Task: estimate the TPSS result for NbMoN2 [P-3m1].
Answer: density of states within about 0.2 eV of the Fermi level 0.457 states/eV per atom

Task: estimate the SCAN result for ZnAgH2 [No. 123].
Answer: density of states within about 0.2 eV of the Fermi level 0.156 states/eV per atom and mean Fermi velocity 11.57 10⁵ m/s

Task: estimate the DFT-PBEsol result for InH2F [No. 123] (-1.5% equibiaxial strain in (001)).
Answer: density of states within about 0.2 eV of the Fermi level 0.066 states/eV per atom, energy relative to the unstrained cell 2.865 meV/atom and mean in-plane stress, positive in tension -2.076 GPa

Task: estimate the DFT-PBEsol result for OsCaBa2O6 [No. 225] (at a pressure of 12 GPa).
Answer: density of states within about 0.2 eV of the Fermi level 0.565 states/eV per atom, spin polarisation near the Fermi level 41.47 % and largest spin moment on one atom 0.718 μB

Q: What does optB88-vdW give for VZrHfTe6 [No. 156]?
A: The density of states within about 0.2 eV of the Fermi level is 0.490 states/eV per atom, the spin polarisation near the Fermi level is 44.50 % and the largest spin moment on one atom is 1.591 μB.

Q: What does DFT-r2SCAN give for IrSrBaO4 [No. 107]?
A: The density of states within about 0.2 eV of the Fermi level is 0.514 states/eV per atom.

Q: What does PW91 give for ZrCuPb [P63/mmc] (-1.2% biaxial strain in the (0001) plane)?
A: The density of states within about 0.2 eV of the Fermi level is 0.389 states/eV per atom, the energy relative to the unstrained cell is 3.007 meV/atom and the mean in-plane stress, positive in tension is -2.272 GPa.

Q: What does WC give for beta-AuTi3 [No. 223] (remark: doubtful: the average over energy may be far from the value at the Fermi level itself, and can even change the other way)?
A: The density of states within about 0.2 eV of the Fermi level is 0.975 states/eV per atom.

Q: What does DFT-r2SCAN give for bcc Ta?
A: The density of states within about 0.2 eV of the Fermi level is 1.255 states/eV per atom and the mean Fermi velocity is 6.172 10⁵ m/s.

Q: What does revPBE give for Ni9Fe [No. 187]?
A: The density of states within about 0.2 eV of the Fermi level is 1.710 states/eV per atom, the spin polarisation near the Fermi level is -80.27 % and the largest spin moment on one atom is 2.533 μB.
In the lab, Fe0.1Ni0.9 (alloy, Fm-3m) shows an ordered moment of 2.58 μB (polycrystal, for Fe, 298 K, disordered, neutron scattering).

Task: estimate the DFT-PBE result for CoPt2Fe [No. 47].
Answer: density of states within about 0.2 eV of the Fermi level 0.965 states/eV per atom, mean Fermi velocity 3.153 10⁵ m/s, spin polarisation near the Fermi level -59.88 % and largest spin moment on one atom 3.000 μB

Task: estimate the DFT (LDA) result for In [No. 225].
Answer: density of states within about 0.2 eV of the Fermi level 0.453 states/eV per atom, mean Fermi velocity 14.60 10⁵ m/s, elastic constant C11 47.19 GPa, elastic constant C12 48.86 GPa and elastic constant C44 9.54 GPa

Q: What does rev-vdW-DF2 give for hexagonal Pt2Si (-4.5% equibiaxial strain in (0001))?
A: The density of states within about 0.2 eV of the Fermi level is 0.218 states/eV per atom.

Task: estimate the DFT-PBE result for CuNiSe2S2 [No. 10] (uniaxially strained by +0.5% along [001]).
Answer: density of states within about 0.2 eV of the Fermi level 0.579 states/eV per atom

Task: estimate the DFT-PBEsol result for Cr2CuS4 [No. 12] (remark: not the ground state).
Answer: density of states within about 0.2 eV of the Fermi level 0.550 states/eV per atom, spin polarisation near the Fermi level -3.87 %, largest spin moment on one atom 1.082 μB and energy relative to the Fd-3m structure 70.27 meV/atom

Task: estimate the DFT-PBEsol result for rock-salt ScN (biaxially strained by -3% in the (001) plane, cell otherwise fixed).
Answer: density of states within about 0.2 eV of the Fermi level 0.038 states/eV per atom, energy relative to the unstrained cell 38.01 meV/atom and mean in-plane stress, positive in tension -19.39 GPa

Task: estimate the DFT-PBEsol result for NiFe2Mn [No. 12] (+1% equibiaxial strain in (001)) (remark: doubtful).
Answer: density of states within about 0.2 eV of the Fermi level 1.492 states/eV per atom, mean Fermi velocity 2.377 10⁵ m/s, spin polarisation near the Fermi level -11.96 %, largest spin moment on one atom 1.574 μB, energy relative to the unstrained cell 1.711 meV/atom and mean in-plane stress, positive in tension 2.755 GPa

Q: What does PW91 give for TiTaFe2 [Fm-3m]?
A: The density of states within about 0.2 eV of the Fermi level is 0.778 states/eV per atom, the mean Fermi velocity is 3.515 10⁵ m/s, the spin polarisation near the Fermi level is 63.09 % and the largest spin moment on one atom is 0.634 μB.

Q: What does DFT-r2SCAN give for NiCo2Ru2 [No. 160]?
A: The density of states within about 0.2 eV of the Fermi level is 1.058 states/eV per atom, the spin polarisation near the Fermi level is -33.26 % and the largest spin moment on one atom is 1.952 μB.

Task: estimate the DFT-PBE result for Ti3CN2 [No. 71] (+2.4% equibiaxial strain in (010)).
Answer: density of states within about 0.2 eV of the Fermi level 0.377 states/eV per atom

Q: What does DFT-PBE give for ordered TiSi0.5Ge0.5 [No. 47] (+1.2% equibiaxial strain in (100))?
A: The density of states within about 0.2 eV of the Fermi level is 0.633 states/eV per atom, the energy relative to the unstrained cell is 2.590 meV/atom and the mean in-plane stress, positive in tension is 2.103 GPa.

Q: What does r²SCAN+SOC give for ThCu2Ge2 [I4/mmm] (on the lattice of ThPt2Ge2)?
A: The density of states within about 0.2 eV of the Fermi level is 0.275 states/eV per atom.

Q: What does LDA (VWN) give for Ni3S2 [R32] (+1.5% biaxial strain in the (0001) plane)?
A: The density of states within about 0.2 eV of the Fermi level is 0.424 states/eV per atom.

Q: What does DFT-r2SCAN give for Sn3Na [No. 221] (+2.4% [001] uniaxial strain, lateral dimensions fixed)?
A: The density of states within about 0.2 eV of the Fermi level is 0.434 states/eV per atom, the energy relative to the unstrained cell is 2.830 meV/atom and the uniaxial stress, positive in tension is 1.256 GPa.

Q: What does DFT (LDA) give for rock-salt TiN [Fm-3m]?
A: The density of states within about 0.2 eV of the Fermi level is 0.391 states/eV per atom and the mean Fermi velocity is 7.496 10⁵ m/s.

Task: estimate the DFT (LDA) result for Heusler MnCo2Si [No. 225] (remark: doubtful).
Answer: density of states within about 0.2 eV of the Fermi level 0.421 states/eV per atom, mean Fermi velocity 3.961 10⁵ m/s and spin polarisation near the Fermi level 41.02 %

Task: estimate the DFT-PBE result for CdNiLaSi [No. 65].
Answer: density of states within about 0.2 eV of the Fermi level 0.716 states/eV per atom

Q: What does DFT-PBEsol give for Pt2Sb [P4/nmm]?
A: The density of states within about 0.2 eV of the Fermi level is 0.481 states/eV per atom.

Task: estimate the DFT-PBEsol result for AuMn [No. 221] (same cell size and shape as MnZn).
Answer: density of states within about 0.2 eV of the Fermi level 0.824 states/eV per atom, mean Fermi velocity 4.641 10⁵ m/s, spin polarisation near the Fermi level -56.34 %, elastic constant C11 359.0 GPa, elastic constant C12 379.3 GPa and elastic constant C44 186.0 GPa

Q: What does r²SCAN+rVV10 give for NbFeAs2Cl2 [No. 187] (+1% equibiaxial strain in (0001))?
A: The density of states within about 0.2 eV of the Fermi level is 0.580 states/eV per atom, the spin polarisation near the Fermi level is -19.66 % and the largest spin moment on one atom is 2.213 μB.

Task: estimate the DFT (LDA) result for HfZr3N4 [P-6m2] (-0.75% biaxial strain in the (0001) plane) (remark: doubtful: the k-mesh, or the interpolation on it, may be too coarse).
Answer: density of states within about 0.2 eV of the Fermi level 0.288 states/eV per atom

Task: estimate the r²SCAN+D4 result for LaSbTe4 [No. 187].
Answer: density of states within about 0.2 eV of the Fermi level 0.617 states/eV per atom